1. amorphous InGaZnO_x (In/Ga/Zn molar ratio 10/1/1), O atom (bonded to 4 In; 3.97 Å from the defect) at interstitial H (charge -1; as a hydroxyl; nearest metals In at 2.6 Å, In at 2.6 Å, In at 2.8 Å, In at 2.9 Å and In at 3.0 Å): HSE06 on r2SCAN geometries (remark: such values missed their lab check; a learned potential made the glass; it may ionize in a larger cell; metals trap two of the electrons, and in HSE06 such forms are almost never as stable as charge +1; includes a lasting rearrangement of the glass) ¹⁷O C_Q 2.20 MHz
2. zinc-blende AlAs, Co_Al defect, μ_tot(q = 0) = 2 μB, μ_tot(q = -1) = 3 μB: r2SCAN (remark: the carrier changes its orbital on the way; such barriers missed their lab check, and real ones can be far lower) Marcus hole-capture barrier, q = -1 0.11 eV